Within PBEsol, Pd substituting for B in Mg3BN3 (space group P63/mmc) (1 in 8) is found to have a total magnetization of the cell of 1 Bohr magnetons and a maximum spin magnetic moment on a single atom of 0.410 Bohr magnetons. A neutral In-on-I antisite (site 1 of 3) in TlIn4I5 (space group R-3m) (30-atom cell) was studied in vdW-DF2 (remark: doubtful: the moment doesn't fit the electron count, so bands are partly filled on this k-mesh), where its total magnetization of the cell equals 1.881 Bohr magnetons and its maximum spin magnetic moment on a single atom equals 0.501 Bohr magnetons. A Ti substitutional on Bi (3-fold site) in pilsenite (Bi4Te3) (space group R-3m) (1-in-16 replacement) was studied in r²SCAN (remark: doubtful: the moment doesn't fit the electron count, so bands are partly filled on this k-mesh), where its total magnetization of the cell equals 0.887 Bohr magnetons and its maximum spin magnetic moment on a single atom equals 0.897 Bohr magnetons. A S substitutional on O (3-fold site) in orthorhombic copper germanate (1-in-18 replacement) was studied in LDA+U (remark: not the ground state; doubtful), where its total magnetization of the cell equals 0.000 Bohr magnetons and its maximum spin magnetic moment on a single atom equals 0.701 Bohr magnetons. Mn substituting for Ti in Sn2TiO4 (space group P42/mbc) (1 in 4) was studied in r²SCAN, where its total magnetization of the cell equals 3 Bohr magnetons and its maximum spin magnetic moment on a single atom equals 2.744 Bohr magnetons. Within r2SCAN+rVV10, a P substitutional on Zn in wolframite-type zinc tungstate (1-in-8 replacement) is found to have a total magnetization of the cell of 1 Bohr magnetons. Within r2SCAN+rVV10, a Ti substitutional on vanadium in orthorhombic Cu1 Rb2 S4 V1 (space group Fddd) (1-in-4 replacement) is found to have a total magnetization of the cell of 0.983 Bohr magnetons and a maximum spin magnetic moment on a single atom of 0.152 Bohr magnetons. Zn substituting for Co in Co2P2O7 (space group C2/m) (1 in 6) was studied in PBEsol, where its total magnetization of the cell equals 15 Bohr magnetons and its maximum spin magnetic moment on a single atom equals 2.576 Bohr magnetons. Within HSE06, neutral antisite Ni on the Sn sublattice in orthorhombic Fe1 Ni1 O4 Sn1 (space group Imma) (calculated in a cell of 28 atoms) (remark: doubtful: the run may have ended in a false, metastable or unconverged electronic or spin state) is found to have a total magnetization of the cell of 12 Bohr magnetons. A F substitutional on O (site 2 of 2) in triclinic Mo1 O6 Ta1 V2 (space group P1) (1-in-18 replacement) was studied in vdW-DF-C09 (remark: doubtful), where its total magnetization of the cell equals 8.028 Bohr magnetons and its maximum spin magnetic moment on a single atom equals 2.084 Bohr magnetons. Within TM, an In substitutional on Ge in post-perovskite magnesium metagermanate (space group Cmcm) (doped with 8.33% indium) is found to have a total magnetization of the cell of 1 Bohr magnetons and a maximum spin magnetic moment on a single atom of 0.080 Bohr magnetons. Within r2SCAN+rVV10, a Pb substitutional on K in monoclinic K1 La1 S4 Si1 (space group P21) (1-in-4 replacement) is found to have a total magnetization of the cell of 1 Bohr magnetons and a maximum spin magnetic moment on a single atom of 0.243 Bohr magnetons.